zinc-blende GaN (space group F-43m), temperature: 300 by Boltzmann equation in r2SCAN -> orientationally averaged κ_lat at 300 K from r2SCAN 224.0 W m-1 K-1, r2SCAN BTE phonon thermal conductivity κph in the direction of poorest heat conduction at 300 K 224.03 W m-1 K-1, κL,max/κL,min at 300 K (r2SCAN, BTE) 1.00, r2SCAN Boltzmann-equation mean phonon linewidth relative to frequency at 300 K 0.20 %, Wigner coherence term as a fraction of the total lattice thermal conductivity at 300 K (r2SCAN, Boltzmann transport) 1.00 %; vs experiment: GaN (P63mc): thermal conductivity 2.4 W/(cm K)
LiCu₂Bi₈As (space group P3m1, No. 156) by rev-vdW-DF2 -> net magnetization 0.00 μ_B/atom
LiBi2VO6 (space group R3) by DD-r2SCANH with spin-orbit coupling -> calculated bandgap energy 3.02 eV
ThSi2-type USi₂ by r2SCAN -> D_calc 8.71 g cm⁻³, decomposition energy (negative if stable) 11 meV per atom, cohesive energy per atom 5.35 eV/atom, density of states at the Fermi level 0.68 per eV per atom; vs experiment: density 8.98 g/cm³ (α (θ), tetragonal)
CuAu₃O₆ (space group P1, No. 1), temperature: 900, bands: hse06, carriers: electrons, doping: 19 by strained cells' levels (r2SCAN, without spin-orbit coupling) -> deformation potential Ξ of the conduction band 3.0 eV
OsO2 (space group Pbcn) by r2SCAN -> shear modulus G 98 GPa, Young's modulus (Y) 263 GPa
Cu₃Sn₂Si₃P₆(110) surface (space group I4̄3m, No. 217) by r2SCAN (remark: may be polar) -> surface energy 0.83 J/m²
K₂F (space group P3̄m1, No. 164) by r2SCAN -> D_calc 1.65 g cm⁻³, decomposition energy (negative if stable) 102 meV per atom, cohesive energy per atom 2.71 eV/atom, density of states at the Fermi level 0.22 per eV per atom
CuBe₃Al₂ (space group P6₃/mmc, No. 194) by linear response in r2SCAN -> dimensionless e-ph coupling constant 0.39
CuTe(211) surface (space group Fm3̄m, No. 225) by r2SCAN+rVV10 -> electron work function 5.12 eV
NaSiB₃ (space group R3̄m, No. 166) by r2SCAN -> net magnetization 0.00 μ_B/atom
SrBeI₄ (space group I4₁/a, No. 88) by HSE06 -> calculated bandgap energy 4.11 eV
HfZr₂N₄(101) surface (space group C2/m, No. 12) by r2SCAN -> surface energy 1.83 J/m²
Ni₂SbAs (space group P6̄m2, No. 187), spin-orbit: if heavy by the bands' velocities (r2SCAN, with PBEsol's spin-orbit correction) -> plasma frequency ωp (r²SCAN, with any spin-orbit correction) 5.93 eV
V₄Mo₂Si₅ (space group Ibam, No. 72) by r2SCAN -> net magnetization 0.00 μ_B/atom
MgVSiO4 (space group Imma), temperature: 300 by Boltzmann equation in r2SCAN+U -> average phonon linewidth-to-frequency ratio at 300 K from the Boltzmann transport equation with r2SCAN+U 0.80 %, κC/(κP + κC) at T = 300 K (r2SCAN+U phonon BTE) 2.00 %
MgIn₂P₄ (space group I4̄2d, No. 122) by HSE06 -> calculated smallest direct band-gap energy Eg,dir 1.86 eV
NH₄AlGeO₄ (space group Pna2₁, No. 33) by r2SCAN -> V/N 10.3 Å³ per atom
Lu₂Ni₂O₇ (space group Fd3̄m, No. 227), temperature: 300, grain: 50 by r2SCAN+U -> c-axis lattice thermal conductivity at 300 K from the Boltzmann transport equation with r2SCAN+U 8.64 W m-1 K-1, normalised phonon thermal conductivity κph/κph,bulk at grain size d = 50 nm and T = 300 K (r2SCAN+U) 45 %
Ag₂BeGeTe₄ (space group I4̄, No. 82), temperature: 300, bands: hse06, carriers: electrons, doping: 19 by AMSET without the carriers' screening of phonons (r2SCAN's bands fitted to HSE06's, with spin-orbit coupling) -> AMSET-calculated electron mobility μe at 300 K 350 cm2/V·s, electron drift mobility along the second-best axis at T = 300 K from AMSET 342 cm2/V·s, POP share of the total electron scattering rate at 300 K (pure crystal) 87 %, inverse electron lifetime due to polar phonons in the impurity-free crystal at 300 K 14.0 per ps, AMSET carrier mobility at an n-type doping level of 10¹⁹ cm⁻³ and T = 300 K 179 cm2/V·s, electrical conductivity at an electron concentration of 10¹⁹ cm⁻³ and 300 K (AMSET) 287 S/cm
chalcopyrite MgSnP₂, temperature: 300 by Boltzmann equation in r2SCAN+rVV10 -> BTE-calculated mean phonon thermal conductivity κph at 300 K using the r²SCAN functional 18.70 W m-1 K-1, r2SCAN BTE phonon thermal conductivity κph in the direction of poorest heat conduction at 300 K 17.86 W m-1 K-1, κL,max/κL,min at 300 K (r2SCAN, BTE) 1.14, mean fractional phonon linewidth ⟨Γ/ω⟩ at T = 300 K from vdW-corrected r²SCAN 0.8 %, Wigner coherence term as a fraction of the total lattice thermal conductivity at 300 K (r2SCAN, Boltzmann transport) 0.71 %
Zr₄B₄BiS (space group P6̄m2, No. 187), spin-orbit: if heavy by the Boltzmann equation for a metal (on r2SCAN's electron-phonon coupling, with PBEsol's spin-orbit correction) -> phonon contribution to the electrical resistivity at 300 K at the r2SCAN level, with any spin-orbit coupling (SOC) correction included 20.23 μΩ·cm, ρph(300 K) along the best-conducting direction (r2SCAN, SOC-corrected where applicable) 14.70 μΩ·cm, r2SCAN electrical resistivity anisotropy ratio (max/min, including any SOC correction) 5.57, r2SCAN electron mean free path at 300 K, including any spin-orbit correction 10.2 nm, Drude relaxation time at 300 K (r2SCAN, with any spin-orbit correction) 13.4 fs, r2SCAN square-wire resistivity ρ (w = 8 nm, T = 300 K, any SOC correction included) 26.4 μΩ·cm
In₄Ga₃N₇ (space group P3₁, No. 144) by HSE06 -> calculated bandgap energy 1.32 eV
La₃RuN₅ (space group P4/ncc, No. 130), gap: HSE06, wavelength: 248, period: 100, width: 30, height: 150 by Meep, on r2SCAN+rVV10 -> 248 nm extinction ratio as a wire-grid polarizer 40.2 dB, WGP transmission T (λ = 248 nm) 43 %